Calculated properties

| Crystal | Symmetry | Functional | Result |
|---|---|---|---|
| AuGaSn | P-1 | r2SCAN | Ga-site Vzz -8.21 ×10²¹ V/m²; EFG asymmetry parameter η at the Ga site 0.76; Ga quadrupolar coupling constant CQ (absolute value) 33.9 MHz; frequency of the uppermost Ga NQR line 18.5 MHz; Sn-site Vzz 5.39 ×10²¹ V/m²; EFG asymmetry parameter η at the Sn site 0.63 |
| Li3CeSc2Se6 | C2/m | r2SCAN | Sc-site Vzz -0.133 ×10²¹ V/m²; EFG asymmetry parameter η at the Sc site 0.64; Sc quadrupolar coupling constant CQ (absolute value) 0.710 MHz; frequency of the uppermost Sc NQR line 0.146 MHz |